Simulation summary

an isolated pair of neutral Mo and Sb atoms (lowest electronic state found, relative to the separate atoms) was studied in scalar-relativistic MP2 (remark: not checked against measurements), where its V(r = 0.35 Å) equals 8415.3 eV, its V(r = 0.4 Å) equals 5774.0 eV, its V(r = 0.45 Å) equals 4142.5 eV, its V(r = 0.5 Å) equals 3077.5 eV, its V(r = 0.6 Å) equals 1770.5 eV and its V(r = 0.7 Å) equals 1026.6 eV. Within r2SCAN+rVV10, ZrO2 in the tetragonal P42/nmc structure with Gd replacing 18.8% of the cations, charge-balanced by vacancies on 4.69% of the O sites (stress-free, one quasi-random Zr26Gd6O61 cell) (remark: nearer to cubic than to tetragonal) is found to have an effective coordination of Gd atoms of 7.8, an average length of bonds to Gd of 2.351 Å, an effective coordination of Zr atoms of 6.7, an average length of bonds to Zr of 2.157 Å, an effective coordination of O atoms of 3.5 and an average length of bonds to O of 2.183 Å. the bond scission of adsorbed CHCHCHCHCHC that gives CCHCHCHCHC* and H* on rhodium (111) was studied in harmonic transition-state theory on optB88-vdW//rev-vdW-DF2 (remark: the same calculation in rev-vdW-DF2 missed its lab check on barriers), where its log10 k_f(200 °C) in s⁻¹ equals 9.9, its log10 k_f(300 °C) in s⁻¹ equals 10.5, its log10 k_f(400 °C) in s⁻¹ equals 10.9 and its log10 of the reverse rate coefficient in s⁻¹ per surface site at 300 °C, for unit coverages of the reacting species equals 8.3. the gas-phase reaction YCp3(AsH3) → YCp3 + AsH3 was studied in CCSD(T)//PBE0-D3(BJ) (remark: not checked against measurements), where its BDE_298 equals 41.0 kJ mol⁻¹. Within transition-state theory on ωB97M-V//r2SCAN+rVV10, the reaction Mo(cht)(CO)2* + H2 → MoH(CO)2(cht·H)* on amorphous Al2O3 with 7.2 OH per nm², carrying the product of Mo(cht)(CO)3 → Mo(cht)(CO)2* + CO (1.11 nm² cell, gas at 10 Pa) (remark: not checked against measurements; a higher saddle may lie on the way; one patch of a glass that a learned potential made; the product can fall back, so it assumes a further step that takes 1 s; the slab has a lower form; with estimated vibrations) is found to have a log10 of net reaction events per site per second at 150 °C, disregarding competing reactions of -16.5, a log10 of net reaction events per site per second at 250 °C, disregarding competing reactions of -15.3, a log10 of net reaction events per site per second at 350 °C, disregarding competing reactions of -14.5 and a log10 of net reaction events per site per second at 450 °C, disregarding competing reactions of -14.0. isomerization of the cyclic adsorbate cyclo[CCCH2CH2CCCH2CH]* to ring-opened CCH2CH2CCCH2CHC* on Ru(0001) was studied in optB88-vdW//rev-vdW-DF2 (remark: the same calculation in rev-vdW-DF2 missed its lab check), where its forward barrier E_a,fwd, referenced to the adsorbed reactant equals 0.46 eV. Indium on a lattice site complexed with a silicon interstitial in Si (charge 0, spin 1/2, about Cs symmetry, nucleus: In with 5 Si at 2.44 to 2.79 Å, part of the defect, 2.52 Å from the atom with the most spin) was studied in PBEsol on HSE06 geometries (remark: probably depends on the cell's size; the isotropic part lacks core polarization), where its A_iso(¹¹⁵In) equals 34.9 MHz and its ¹¹⁵In dipolar hyperfine coupling T (A∥ = A_iso + 2T) equals 13.0 MHz. Within PBEsol + Landauer transport, substitutional Mo on Ni sites at the Σ3 (112)[1-10] STGB in CsCl-structured NiAl (4.98 solute atoms per nm²) (remark: the same calculation in r2SCAN missed its lab check on pure metals' clean boundaries; may not be converged) is found to have a RA_doped − RA_clean of 0.807 fΩ m², a specific resistance of 1.09 fΩ m², a mean reflection coefficient for electrons of 53.3 % and a Landauer–Büttiker conductance per unit area of 0.4904 ×10¹⁵ S/m².